First-principles data

Sm6Co2In (space group Immm) | r2SCAN | elastic constant (C44) 21.2 GPa | elastic constant (C55) 19.1 GPa | elastic constant (C66) 25.5 GPa
LiTi2Cl6 (space group C2/m) | r2SCAN+U+rVV10 | net magnetic moment 0.3 μB/atom
RbMgAuTe2 (space group Cmme) | r2SCAN+rVV10 | hole mass (along b) 0.69 m_e | hole mass (along c) 1.1 m_e | hole mass (along a) 2.5 m_e
Bi2CuSbSe5 (space group Cmc2_1) | r2SCAN+rVV10 | volume 26 Å³/atom